Simulation summary

Pd<sub>5</sub>GaAl<sub>2</sub> [Pbam] by r2SCAN -> width of the photon-energy range with hyperbolic dispersion 0.00 eV, average interband ε₂ between 800 and 2500 nm 48
LaZnGa2 [Cmcm] by r2SCAN -> width of the photon-energy range with hyperbolic dispersion 0.00 eV, average interband ε₂ between 800 and 2500 nm 36
Ni<sub>3</sub>Zn<sub>3</sub>Ge [R-3m] by r2SCAN -> width of the photon-energy range with hyperbolic dispersion 0.00 eV, average interband ε₂ between 800 and 2500 nm 35
Mg<sub>15</sub>Sb [P-6m2] by r2SCAN -> width of the photon-energy range with hyperbolic dispersion 0.00 eV, average interband ε₂ between 800 and 2500 nm 83
Zr6WRh5 [Immm] by r2SCAN -> width of the photon-energy range with hyperbolic dispersion 0.00 eV, average interband ε₂ between 800 and 2500 nm 39
LaPt<sub>3</sub>In<sub>3</sub> [P6<sub>3</sub>/m] by r2SCAN -> width of the photon-energy range with hyperbolic dispersion 0.00 eV, average interband ε₂ between 800 and 2500 nm 47
ordered Sr<sub>0.2</sub>Ca<sub>0.8</sub>Pd [P4/mmm] by r2SCAN -> width of the photon-energy range with hyperbolic dispersion 0.00 eV, average interband ε₂ between 800 and 2500 nm 37
Zr<sub>12</sub>InSn<sub>3</sub> [P4/mmm] by r2SCAN -> width of the photon-energy range with hyperbolic dispersion 0.00 eV, average interband ε₂ between 800 and 2500 nm 47
LiPb<sub>2</sub>Br<sub>6</sub> [Pnnm] by r2SCAN+rVV10 -> width of the photon-energy range with hyperbolic dispersion 0.09 eV, average interband ε₂ between 800 and 2500 nm 1.8
Sb<sub>3</sub>Te [Pmm2] by r2SCAN+rVV10 -> width of the photon-energy range with hyperbolic dispersion 0.00 eV, average interband ε₂ between 800 and 2500 nm 66
AgSn<sub>2</sub>Se<sub>3</sub>S [R-3m] by r2SCAN+rVV10 -> width of the photon-energy range with hyperbolic dispersion 0.00 eV, average interband ε₂ between 800 and 2500 nm 0.38
Y<sub>4</sub>RuAg<sub>3</sub> [P4/mmm] by r2SCAN -> width of the photon-energy range with hyperbolic dispersion 0.00 eV, average interband ε₂ between 800 and 2500 nm 26
MgZr2S4 [P2/m] by r2SCAN -> width of the photon-energy range with hyperbolic dispersion 1.19 eV, average interband ε₂ between 800 and 2500 nm 4.0
Pd<sub>2</sub>Se<sub>3</sub> [C2/m] by r2SCAN -> width of the photon-energy range with hyperbolic dispersion 0.00 eV, average interband ε₂ between 800 and 2500 nm 36
MgPd<sub>2</sub>As [Cmcm] by r2SCAN -> width of the photon-energy range with hyperbolic dispersion 0.00 eV, average interband ε₂ between 800 and 2500 nm 31
Mg<sub>3</sub>CuSi<sub>2</sub> [Pnma] by r2SCAN -> width of the photon-energy range with hyperbolic dispersion 0.00 eV, average interband ε₂ between 800 and 2500 nm 34